| Crystal | Space group | Case | Method | Remark | Result |
|---|---|---|---|---|---|
| tetragonal BaTiO3 | P4mm | Mo on Ba's site | r2SCAN | the perfect host is probably unstable at 0 K | distance from the Mo atom to its nearest neighbour, O (charge +4) 1.65 Å; displacement of the Mo atom from the lattice site (charge +4) 1.16 Å; distance from the Mo atom to its nearest neighbour, O (charge +3) 1.65 Å; displacement of the Mo atom from the lattice site (charge +3) 1.09 Å; distance from the Mo atom to its nearest neighbour, O (charge +2) 1.98 Å; displacement of the Mo atom from the lattice site (charge +2) 0.95 Å |
| β-gallia | - | Mo-for-Ga substitution, on the 4i site with 4 O neighbours at a mean 1.85 Å | HSE06 | - | distance from the Mo atom to its nearest neighbour, O (charge +3) 1.74 Å; displacement of the Mo atom from the lattice site (charge +3) 0.04 Å; distance from the Mo atom to its nearest neighbour, O (charge +2) 1.79 Å; displacement of the Mo atom from the lattice site (charge +2) 0.17 Å; distance from the Mo atom to its nearest neighbour, O (charge +1) 1.85 Å; displacement of the Mo atom from the lattice site (charge +1) 0.29 Å |
| MgAl2O4 spinel | Fd-3m | interstitial Mo | r2SCAN | this charge state isn't settled | distance from the Mo atom to its nearest neighbour, O (charge +6) 1.83 Å; distance from the Mo atom to its nearest neighbour, O (charge +5) 1.83 Å; distance from the Mo atom to its nearest neighbour, O (charge +4) 2.00 Å; distance from the Mo atom to its nearest neighbour, O (charge +3) 2.04 Å; distance from the Mo atom to its nearest neighbour, O (charge +2) 2.11 Å; distance from the Mo atom to its nearest neighbour, O (charge +1) 2.16 Å |
| bixbyite indium sesquioxide | - | Mo-for-In substitution, on the 24d site with 6 O neighbours at a mean 2.19 Å | HSE06 | - | distance from the Mo atom to its nearest neighbour, O (charge +3) 1.83 Å; displacement of the Mo atom from the lattice site (charge +3) 0.07 Å; distance from the Mo atom to its nearest neighbour, O (charge +2) 1.88 Å; displacement of the Mo atom from the lattice site (charge +2) 0.05 Å; distance from the Mo atom to its nearest neighbour, O (charge +1) 2.00 Å; displacement of the Mo atom from the lattice site (charge +1) 0.04 Å |